First-principles data

Within r²SCAN+rVV10, tr6-CaSi2(01-12) is found to have a work function φ of 3.69 eV.

orthorhombic Sc2Au(102) (space group Pnma, No. 62) was studied in DFT-r2SCAN, where its work function φ equals 2.97 eV.

Within DFT-r2SCAN, orthorhombic Ho2Ir2Zn(001) (space group Immm, No. 71) is found to have a work function φ of 2.68 eV.

Within DFT-r2SCAN, the (111) surface of La2AuSi3 (space group Fmmm) is found to have a work function φ of 3.58 eV.

Within DFT-PBEsol, monoclinic Hf4NiGe4(20-1) (space group C2/m, No. 12) (no spin) is found to have a work function φ of 4.34 eV.

orthorhombic Y3Pt4Si4(411) (space group Immm, No. 71) was studied in DFT-r2SCAN, where its work function φ equals 3.79 eV.

Within DFT-r2SCAN, orthorhombic HfZr2N(010) (space group Cmc2_1, No. 36) is found to have a work function φ of 3.39 eV.

L21 Co2FeAl(331) was studied in DFT-r2SCAN, where its work function φ equals 4.49 eV.

Within DFT (LDA), A15 Nb3Te(100) is found to have a work function φ of 4.12 eV.

Within r²SCAN+rVV10, tetragonal Zr5TaSi4(121) (space group P4/m, No. 83) is found to have a work function φ of 3.87 eV.

tetragonal Li2BaAs(110) (space group P4/nmm, No. 129) was studied in r²SCAN+rVV10, where its work function φ equals 2.29 eV.

Within r²SCAN+rVV10, the (10-10) surface of Sc2Fe3Ru (space group P63/mmc) is found to have a work function φ of 3.55 eV.